DFT results

* MoOBr3(ads) on the mixed Mo–Si termination of tetragonal MoSi2(110): rev-vdW-DF2 d(Mo_ads–Si_surf), shortest 2.51 angstrom, shortest Mo_ads–Mo_surf distance 2.88 angstrom, d(Br_ads–Mo_surf), shortest 2.68 angstrom, d(Br_ads–Si_surf), shortest 2.91 angstrom, d(O_ads–Mo_surf), shortest 2.06 angstrom, Mo–Br bond distance in the adsorbate 2.64 angstrom
* MoCl5 adsorbed on bare NiSi(010), in the setting Pnma, whose b is the shortest axis, coverage 0.89 per nm², intact: rev-vdW-DF2 (remark: may include a relaxation of the slab itself; partly dissociated, with a bond stretched by over 18%; the thin slab distorts; the surface is metastable, as it has a lower form; at best metastable, as a reacted form is lower in r2SCAN+rVV10) length of the shortest adsorbate-to-surface Mo-Si bond 2.54 angstrom